First-principles data

tetragonal Mg2TiRh4Ge (P4/mmm, No. 123) by r2SCAN -> avg. Bader vol. (Mg) 4.8 Å³, avg. Bader vol. (Ti) 9.4 Å³, avg. Bader vol. (Rh) 20.1 Å³, avg. Bader vol. (Ge) 14.0 Å³
monoclinic CoIrSb6 (C2/m, No. 12) by HSE06 -> calculated direct band gap 0.46 eV, calculated band-gap energy (incl. SOC) 0.46 eV, calculated smallest direct gap including spin–orbit coupling (SOC) 0.46 eV